DFT results

Crystal & Space group & Case & Theory & Remark & Mean electron mass [electron masses] \\
\hline
C$_3$ClN & P2$_1$/m & at 3 GPa & HSE06+D3 & - & 0.93 \\
AuRuF$_6$ & R-3m & - & WC & doubtful & 1.91 \\
C8H8Br4 & P21/c & +2.25% biaxial strain in the (001) plane & HSE06+D3 & - & 2.44 \\
NaAgBaSe$_2$ & Cmme & on the lattice of BaAgCuSe2 & r2SCAN+D3(BJ) & - & 0.20 \\
demicheleite-(Br) (BiSBr) & Pnma & +3.6% biaxial strain in the (010) plane, other dimensions held & GLLB-SC & - & 0.49 \\
CdLi$_2$STe & P3m1 & +4.5% biaxial strain in the (0001) plane, other dimensions held & r2SCAN+SOC & - & 0.17 \\
Rb2KAu3Bi2 & R-3m, no. 166 & - & MS0 & - & 0.36 \\
Zr2Ti2S7Se & Cm & - & r²SCAN & doubtful: the gap is so narrow that the bands may be inverted & 0.49 \\